formula  theory  calculated band gap Eg [eV]  experiment
chalcopyrite CuGaS2  DD-r2SCANH with spin-orbit coupling  2.24  band gap = 2.43 eV (chalcopyrite, direct)